NpIr2Ge2 (space group I4/mmm) by DFT (PBEsol) → near-Fermi-level density of states (DOS, window half-width ≈ 0.2 eV) 1.877 states/eV per atom, DOS spin polarization near EF 80.19 %, max. atomic spin moment ms 3.609 Bohr magnetons
MoAs2 (space group Cmc21), at 3 GPa by rMS-RPBEl → near-Fermi-level density of states (DOS, window half-width ≈ 0.2 eV) 0.170 states/eV per atom
AuCu5 (space group P-62m) by BLYP → near-Fermi-level density of states (DOS, window half-width ≈ 0.2 eV) 0.305 states/eV per atom
La6In2C (space group Fm-3m), at 1.5 GPa by DFT (r2SCAN) → near-Fermi-level density of states (DOS, window half-width ≈ 0.2 eV) 0.952 states/eV per atom
ZrNiGe (space group P4/nmm), at a pressure of 15 GPa by DFT (PBEsol) → near-Fermi-level density of states (DOS, window half-width ≈ 0.2 eV) 0.483 states/eV per atom
Pd3Al2Sn3 (space group R-3m), cell parameters taken from Pd3In2Sn3 by hybrid DFT (HSE06) → near-Fermi-level density of states (DOS, window half-width ≈ 0.2 eV) 0.354 states/eV per atom
Sc3Ni2Ag3 (space group P-62m) by DFT (r2SCAN) → near-Fermi-level density of states (DOS, window half-width ≈ 0.2 eV) 0.673 states/eV per atom, polycrystalline shear modulus in the Voigt-Reuss-Hill approximation 37.60 GPa, Young's modulus (Voigt–Reuss–Hill average) 100.2 GPa, stiffness matrix element C11 161.6 GPa, stiffness matrix element C12 83.97 GPa, stiffness matrix element C13 74.43 GPa
TiAgGe2 (space group P4/nmm) by hybrid DFT (HSE06) → near-Fermi-level density of states (DOS, window half-width ≈ 0.2 eV) 0.442 states/eV per atom, polycrystalline shear modulus in the Voigt-Reuss-Hill approximation 59.77 GPa, Young's modulus (Voigt–Reuss–Hill average) 153.2 GPa, stiffness matrix element C11 187.6 GPa, stiffness matrix element C12 115.1 GPa, stiffness matrix element C13 73.19 GPa
SrPd5Ga2 (space group Immm), -2.4% biaxial strain in the (100) plane by DFT (PBEsol) → near-Fermi-level density of states (DOS, window half-width ≈ 0.2 eV) 0.289 states/eV per atom, strain energy 12.81 meV/atom, average in-plane stress (tensile positive) -5.017 GPa
ordered Cu3Si0.5Ge0.5 (space group Pmm2) by DFT (r2SCAN) → near-Fermi-level density of states (DOS, window half-width ≈ 0.2 eV) 0.261 states/eV per atom
InAlNSb (space group P3m1) by r²SCAN+D3(BJ) → near-Fermi-level density of states (DOS, window half-width ≈ 0.2 eV) 0.190 states/eV per atom
CdHgSeTe (space group P4/nmm) by LAK → near-Fermi-level density of states (DOS, window half-width ≈ 0.2 eV) 0.396 states/eV per atom
BaVP2 (space group P4/nmm) by DFT (PBEsol) → near-Fermi-level density of states (DOS, window half-width ≈ 0.2 eV) 0.775 states/eV per atom, DOS spin polarization near EF 18.25 %, max. atomic spin moment ms 0.290 Bohr magnetons
Y2Ni2Si (space group Immm) by DFT (PBEsol) → near-Fermi-level density of states (DOS, window half-width ≈ 0.2 eV) 0.733 states/eV per atom
CePt2Al3 (space group P6/mmm) by DFT (PBEsol) → near-Fermi-level density of states (DOS, window half-width ≈ 0.2 eV) 0.988 states/eV per atom
TiTaCo3Ni (space group R3m) by DFT (r2SCAN) (remark: doubtful) → near-Fermi-level density of states (DOS, window half-width ≈ 0.2 eV) 1.047 states/eV per atom, DOS spin polarization near EF -20.85 %, max. atomic spin moment ms 1.501 Bohr magnetons
VCr2MgB4 (space group Pmmm) by DFT (r2SCAN) → near-Fermi-level density of states (DOS, window half-width ≈ 0.2 eV) 0.403 states/eV per atom, polycrystalline shear modulus in the Voigt-Reuss-Hill approximation 176.1 GPa, Young's modulus (Voigt–Reuss–Hill average) 407.7 GPa, VRH Poisson's ratio 0.158, speed of sound (longitudinal, polycrystalline) 9.338 km/s, vt (polycrystal) 5.953 km/s
Au2SiSTe2 (space group I4mm) by DFT (PBEsol) (remark: doubtful) → near-Fermi-level density of states (DOS, window half-width ≈ 0.2 eV) 0.448 states/eV per atom
PtAg (space group Pm-3m) by DFT (PBEsol) → near-Fermi-level density of states (DOS, window half-width ≈ 0.2 eV) 1.216 states/eV per atom, average Fermi velocity 3.216 10⁵ m/s
Hf4Fe3Rh (space group P4/mmm) by DFT (r2SCAN) → near-Fermi-level density of states (DOS, window half-width ≈ 0.2 eV) 0.514 states/eV per atom, polycrystalline shear modulus in the Voigt-Reuss-Hill approximation 71.69 GPa, Young's modulus (Voigt–Reuss–Hill average) 187.6 GPa, stiffness matrix element C11 268.4 GPa, stiffness matrix element C12 107.0 GPa, stiffness matrix element C13 114.5 GPa
LaZn2GeO (space group Cmcm), cell parameters taken from LaZn2GeC by DFT (PBEsol) → near-Fermi-level density of states (DOS, window half-width ≈ 0.2 eV) 0.458 states/eV per atom
Pd5Cu3 (space group P4/mmm), cell parameters taken from Au5Cu3 by DFT-LDA → near-Fermi-level density of states (DOS, window half-width ≈ 0.2 eV) 1.228 states/eV per atom
Rh3ReAs4 (space group Pm), +2% equibiaxial strain in (001) by HSEsol → near-Fermi-level density of states (DOS, window half-width ≈ 0.2 eV) 0.356 states/eV per atom, strain energy 10.88 meV/atom, average in-plane stress (tensile positive) 5.801 GPa
Zn2Si (space group Fm-3m) by DFT (r2SCAN) → near-Fermi-level density of states (DOS, window half-width ≈ 0.2 eV) 0.195 states/eV per atom, average Fermi velocity 10.12 10⁵ m/s
MnFeGe2 (space group P4/mmm), (100) in-plane biaxial strain of -2.25%, no out-of-plane cell relaxation by DFT-LDA → near-Fermi-level density of states (DOS, window half-width ≈ 0.2 eV) 0.828 states/eV per atom, average Fermi velocity 2.929 10⁵ m/s, DOS spin polarization near EF -16.49 %, max. atomic spin moment ms 0.428 Bohr magnetons
ScVIr6 (space group P4/mmm), +2.25% shear, axes [100] and [001] by LDA (VWN) → near-Fermi-level density of states (DOS, window half-width ≈ 0.2 eV) 0.778 states/eV per atom
Fe6GaGe (space group P-6m2), -1% biaxial strain in the (0001) plane by DFT (r2SCAN) → near-Fermi-level density of states (DOS, window half-width ≈ 0.2 eV) 0.548 states/eV per atom, DOS spin polarization near EF -25.12 %, max. atomic spin moment ms 2.587 Bohr magnetons, strain energy 2.194 meV/atom, average in-plane stress (tensile positive) -3.076 GPa
Co2InGe (space group Fm-3m) by DFT-LDA → near-Fermi-level density of states (DOS, window half-width ≈ 0.2 eV) 0.552 states/eV per atom, average Fermi velocity 3.698 10⁵ m/s, DOS spin polarization near EF 5.98 %, max. atomic spin moment ms 0.654 Bohr magnetons
HfZrAg (space group I4mm) by DFT (r2SCAN) → near-Fermi-level density of states (DOS, window half-width ≈ 0.2 eV) 0.428 states/eV per atom, average Fermi velocity 4.611 10⁵ m/s, polycrystalline shear modulus in the Voigt-Reuss-Hill approximation 49.61 GPa, Young's modulus (Voigt–Reuss–Hill average) 130.1 GPa, stiffness matrix element C11 181.7 GPa, stiffness matrix element C12 66.32 GPa
NaMg5 (space group P6/mmm), on the lattice of SrMg5 by DFT (PBEsol) → near-Fermi-level density of states (DOS, window half-width ≈ 0.2 eV) 0.445 states/eV per atom, polycrystalline shear modulus in the Voigt-Reuss-Hill approximation 17.40 GPa, Young's modulus (Voigt–Reuss–Hill average) 41.94 GPa, stiffness matrix element C11 40.07 GPa, stiffness matrix element C12 11.83 GPa, stiffness matrix element C13 11.97 GPa
TaMo2Te6 (space group P-6m2) by r²SCAN+rVV10 → near-Fermi-level density of states (DOS, window half-width ≈ 0.2 eV) 0.307 states/eV per atom
La3Ni4Ga2 (space group C2/m), -0.8% equibiaxial strain in (100) by rMS-RPBEl → near-Fermi-level density of states (DOS, window half-width ≈ 0.2 eV) 0.791 states/eV per atom